Computed values

Task: estimate the rev-vdW-DF2 result for the band of the Ru-C stretch of C bonded to O and Ru (one mode per cell) at the reacting site after the step Ni(CO)4 → Ni(CO)3* + CO* on pristine Ru(0001) slab (1.0 nm² surface cell) (remark: the product may have lower forms).
Answer: mean internuclear distance r of the bonds taking part in the stretch 1.895 Å

Q: What does r2SCAN+rVV10 give for the band of the O-H stretch of OH bonded to Si (one mode per cell) at the reacting site after the step O-H* + Hf(NMe2)4 → O-Hf(NMe2)3* + HNMe2 on Si₀.₅Ge₀.₅(100) with OH at each dimer's Si site and H at its Ge site, arranged on alternate sides of the dimer row (1.2 nm² surface cell) (remark: one random arrangement of the alloy; the product may have lower forms)?
A: The mean internuclear distance r of the bonds taking part in the stretch is 0.962 Å and the bond-parallel Cartesian force constant k∥ between the two bonded atoms is 49.3 eV/Å².

Task: estimate the rev-vdW-DF2 result for the band of the Hf-O stretch of OH bonded to Hf (mixed with the bend of OH bonded to Hf; the 2nd highest in wavenumber of 3 such; one mode per cell) at the reacting site before the step Hf-O-H* + GaMe3 → Hf-O-GaMe2* + CH4 (earlier: HfCl4 binds at O-H and loses Cl as HCl, then H2O replaces the grafted group's Cl with OH, releasing HCl (three times)) on α-cristobalite SiO2(101) with 4.9 single silanols per nm² (1.6 nm² cell).
Answer: mean internuclear distance r of the bonds taking part in the stretch 1.998 Å

Q: What does rev-vdW-DF2 give for the band of the symmetric C-O stretch of O bonded to C and Hf (mixed with the C-C stretch of C bonded to C and two O; one mode per cell) at the reacting site after the step OH* + CF3COOH → O2CCF3* + H2O on hydroxylated (1̄11) surface of monoclinic HfO₂ with 2.3 terminal OH/nm² and 2.3 bridging OH/nm² (1.3 nm² surface cell) (remark: the product may have lower forms)?
A: The mean internuclear distance r of the bonds taking part in the stretch is 1.267 Å.

Task: estimate the rev-vdW-DF2 result for the band of the antisymmetric C-H stretch of CH3 bonded to N (mixed with the C-H stretch of CH3 bonded to Si; the lower in wavenumber of 2 such; 2 modes per cell) at the reacting site after the step SiMe3(NMe2) → SiMe3* + NMe2* on bare (010) surface of β-Ga₂O₃ (1.4 nm² surface cell) (remark: the product may have lower forms).
Answer: mean internuclear distance r of the bonds taking part in the stretch 1.102 Å

Task: estimate the DFT-PBEsol result for the band of the antisymmetric Mo-F stretch of F bonded to Mo (mixed with the Mo-O stretch of OH bonded to Mo; the higher in wavenumber of 2 such; one mode per cell) at the reacting site after the step O-MoF5* + H2O → O-MoF4(OH)* + HF (earlier: MoF6 binds at O-H and loses F as HF) on hydroxylated α-Al₂O₃(0001) surface with 15.3 bridging OH groups per nm² (1.4 nm² surface cell) (remark: the product may have lower forms).
Answer: mean internuclear distance r of the bonds taking part in the stretch 1.878 Å

Task: estimate the DFT-PBEsol result for the band of the C-C stretch of CH2 bonded to C and Ir (one mode per cell) at the reacting site after the step Ru(EtCp)2 → C14H17Ru* + H* (Ru(EtCp)2 dissociates at a C-H bond of an ethyl's CH3) on Ir(111) with a (2×2) O adlayer at quarter-monolayer coverage in fcc hollows (1.0 nm² surface cell) (remark: the product may have lower forms).
Answer: mean internuclear distance r of the bonds taking part in the stretch 1.518 Å

Q: What does r2SCAN+rVV10 give for the band of the O-H stretch of weakly hydrogen-bonded OH bonded to Ga (one mode per cell) at the reacting site before the step O-H* + Si2Cl6 → O-Si(SiCl3)Cl2* + HCl (SiCl3 = trichlorosilyl) on amorphous InGaZnO₄ surface model (OH coverage = 6.9 nm⁻²) (1.2 nm² surface cell) (remark: one small patch, and a learned potential made the glass)?
A: The mean internuclear distance r of the bonds taking part in the stretch is 0.969 Å, the bond-parallel Cartesian force constant k∥ between the two bonded atoms is 47.1 eV/Å² and the hydrogen-bonded H···O separation is 2.21 Å.

Task: estimate the DFT-PBEsol result for the band of the C-H stretch of CH3 bonded to two Si (the 3rd highest in wavenumber of 3 such; one mode per cell) at the reacting site after the step SiMe3(NMe2) → SiMe3* + NMe2* on bare β-Si3N4(0001) (1.5 nm² cell) (remark: the product may have lower forms).
Answer: mean internuclear distance r of the bonds taking part in the stretch 1.171 Å

Task: estimate the r2SCAN+rVV10 result for the band of the Si-O stretch of O bonded to Mo and Si (mixed with the symmetric Mo-O stretch of O bonded to Mo and Si; the higher in wavenumber of 2 such; one mode per cell) at the reacting site after the step O-H* + O-MoO2Cl* → (O)2MoO2* + HCl (earlier: MoO2Cl2 binds at O-H and loses Cl as HCl) on Si(100)-(2×1), with one OH and one H on each dimer, and every OH on the same side of the row (1.2 nm² cell) (remark: the product may have lower forms).
Answer: mean internuclear distance r of the bonds taking part in the stretch 1.685 Å, bond-parallel Cartesian force constant k∥ between the two bonded atoms 18.0 eV/Å² and contribution of the assigned motion to the band 64 %

Q: What does rev-vdW-DF2 give for the band of the symmetric N-C stretch of CH3 bonded to N (one mode per cell) at the reacting site before the step SiMe3* → SiMe2* + Me* (earlier: SiMe3(NMe2) dissociates at its bond to NMe2) on bare Al(111) (1.1 nm² cell)?
A: The mean internuclear distance r of the bonds taking part in the stretch is 1.478 Å.

Q: What does rev-vdW-DF2 give for the band of the S-H stretch of hydrogen-bonded SH2 bonded to Zn (the lower in wavenumber of 2 such; one mode per cell) at the reacting site after the step S-H* + SiMe3(NMe2) → S-SiMe3* + HNMe2 on zinc-blende ZnS(110), with one H2S for each top Zn, a third of them split into SH and H (1.2 nm² cell) (remark: the product may have lower forms)?
A: The mean internuclear distance r of the bonds taking part in the stretch is 1.430 Å.

Task: estimate the DFT-PBEsol result for the band of the Ga-O stretch of OH bonded to Ga (mixed with the antisymmetric Ga-N stretch of NH bonded to three Ga; 6 modes per cell) on GaN(101̄0) fully covered with Ga–OH and N–H groups (one adsorbate per top-layer Ga or N) (1.0 nm² surface cell).
Answer: mean internuclear distance r of the bonds taking part in the stretch 1.833 Å

Task: estimate the r2SCAN+rVV10 result for the band of the S-H stretch of SH bonded to Ge (mixed with the S-H stretch of weakly hydrogen-bonded SH bonded to Ge; 2 modes per cell) at the reacting site before the step S-H* + Hf(NMe2)4 → S-Hf(NMe2)3* + HNMe2 on SH/H-terminated Ge(100)-(2×1) (one of each per dimer, all SH on the same side of the dimer row) (1.3 nm² surface cell).
Answer: mean internuclear distance r of the bonds taking part in the stretch 1.346 Å, bond-parallel Cartesian force constant k∥ between the two bonded atoms 24.7 eV/Å² and contribution of the assigned motion to the band 75 %

Q: What does DFT-PBEsol give for the band of the symmetric C-H stretch of CH3 bonded to C (the lower in wavenumber of 2 such; one mode per cell) at the reacting site after the step ZnEt2 → ZnEt* + Et* on bare Rh(111) (1.0 nm² cell) (remark: the product may have lower forms)?
A: The mean internuclear distance r of the bonds taking part in the stretch is 1.137 Å.

Task: estimate the rev-vdW-DF2 result for the band of the Hf-Cl stretch of Cl bonded to Hf (one mode per cell) at the reacting site after the step O-HfCl3* + H2O → O-HfCl2(OH)* + HCl (earlier: HfCl4 binds at O-H and loses Cl as HCl) on hydroxylated (1̄11)-oriented monoclinic ZrO₂ surface with 4.5 × 10¹⁴ bridging OH/cm² (1.3 nm² surface cell) (remark: the product may have lower forms).
Answer: mean internuclear distance r of the bonds taking part in the stretch 2.389 Å

Task: estimate the r2SCAN+rVV10 result for the band of the antisymmetric N-C stretch of CH3 bonded to N (the highest in wavenumber of 3 such; one mode per cell) at the reacting site after the step Hf(NMe2)4 → Hf(NMe2)3* + NMe2* on bare AlN(10-10) (0.9 nm² cell) (remark: the product may have lower forms).
Answer: mean internuclear distance r of the bonds taking part in the stretch 1.443 Å and bond-parallel Cartesian force constant k∥ between the two bonded atoms 20.7 eV/Å²

Q: What does rev-vdW-DF2 give for the band of the symmetric Mo-O stretch of O bonded to In and Mo (one mode per cell) at the reacting site after the step MoO2Cl2 → MoO2Cl* + Cl* on clean InAs(110) (1.6 nm² surface cell) (remark: the product may have lower forms)?
A: The mean internuclear distance r of the bonds taking part in the stretch is 1.733 Å.